Computed values

BaCuTeF [P4/nmm]; r2SCAN; calculated bandgap energy: 1.23 eV; vs experimental value: band gap 2.3 eV (298 K, bulk sample)
Sr2ReTcO6 [R-3]; r2SCAN; magnetic moment: 0.00 μB/atom
NaMnCrF6 [P42nm]; r2SCAN+U; magnetic moment: 0.89 μB/atom; vs experimental value: NaMnCrF6 (phase not stated): saturation moment per atom 0.67 μB (4.2 K)
tetragonal AsFeMn [#129]; r2SCAN+rVV10; magnetic moment: 0.00 μB/atom